baddeleyite-type HfO2, point defect As_O, O sublattice position coordinated by 3 Hf atoms, mean separation 2.08 Å, total spin magnetization 1 μB (charge state +2), 0 μB (charge state +1), metastable state of the +1 defect by HSE (remark: it has rearranged away from the named sites; one charge is never the lowest (negative U); such energies were too low in their lab check) -> vertical emission energy if radiative (electron capture at charge +2) 2.05 eV, vertical photoionization energy (electron release from charge +1) 3.90 eV